formula; symmetry; method; total magnetic moment per atom [μB/atom]
orthorhombic PdCaO3; Cmcm, no. 63; r²SCAN; 0.00
BiRuO4; C2/c; HSE; 0.00